DFT results

| compound | space group | system | functional | remark | result |
|---|---|---|---|---|---|
| MgO | - | (H(i)–Li(Mg)) defect complex, charge -1, spin 1/2, about C3v symmetry, nucleus: Mg with 6 O at 1.98 to 2.12 Å, 3.62 Å from the atom with the most spin, mean of 3 alike | PBEsol on HSE06 geometries | this charge is never the stable one | magnesium-25 quadrupole coupling constant eQV_zz/h -6.35 MHz; site spin magnetisation (Voronoi-cell integration) 0.007 electrons |
| ordered Hf0.5Zr0.5O2 | Pc, monoclinic | (N(O)–Mg(Hf)) defect complex, polar orthorhombic phase, Hf and Zr in alternate (001) planes, charge +2, spin 1/2, on the O site with 2 Hf and 1 Zr at a mean 2.11 Å, about C1 symmetry, nucleus: Mg with 6 O at 1.93 to 2.33 Å and 1 N at 2.30 Å, part of the defect, 2.3 Å from the atom with the most spin | HSE06 | - | magnesium-25 quadrupole coupling constant eQV_zz/h 12.4 MHz; quadrupolar asymmetry parameter η_Q 0.85; site spin magnetisation (Voronoi-cell integration) 0.003 electrons; s-orbital spin population in the atom's PAW sphere -0.001 electrons; atomic p spin population ρ_p (PAW sphere) -0.001 electrons; integrated d spin density inside the atomic PAW sphere 0.001 electrons |
| 4H-SiC | - | (Ti(Si)–Mg(Si)) defect complex, 4H polytype, charge -1, spin 1/2, on the quasi-cubic site of Si and the quasi-cubic site of Si, about C1 symmetry, nucleus: Mg with 4 C at 2.07 to 2.18 Å, part of the defect, 2.18 Å from the atom with the most spin | PBEsol on HSE06 geometries | - | magnesium-25 quadrupole coupling constant eQV_zz/h 11.5 MHz; site spin magnetisation (Voronoi-cell integration) 0.044 electrons |
| AlN | - | (V(N)–Mg(Al)) defect complex, charge +1, spin 1/2, about Cs symmetry, nucleus: Mg with 3 N at 1.99 to 2.01 Å, part of the defect, 3.33 Å from the atom with the most spin | DD-PBE0 on HSE06 geometries | - | magnesium-25 quadrupole coupling constant eQV_zz/h 23.9 MHz; site spin magnetisation (Voronoi-cell integration) 0.153 electrons |